We ran r²SCAN on the 90° basal-plane Shockley partial in hexagonal indium nitride (InN) (P63mc, No. 186) (Burgers vector 1/3⟨1-100⟩, line along ⟨11-20⟩, glide plane (0001), lowest core structure found, dipole array with cores 12 Å apart) (remark: not checked against measurements; the cell has little or no gap, so it may not be converged) and found that its shortest In-N bond length at the In core is 2.14 Å, its longest In–N bond length in the In dislocation core is 2.24 Å, its d_min(In-In) at the In core is 3.09 Å and its max. In-In bond length, In core is 3.17 Å.